When the (100) surface of Al4Ge3Sb4SiO24 [Pmm2] is calculated with band alignment in G0W0 (on r2SCAN's bands), the E_vac − E_VBM at the G0W0 level is 9.85 eV and the G0W0 electron affinity of the most stable surface is 4.97 eV.